DFT results

## film of CuAu (101) on LaScO3 (001) (orthorhombic perovskite structure)
r2SCAN+rVV10 with HSE06 band edges results
n-type Schottky barrier: 2.66 eV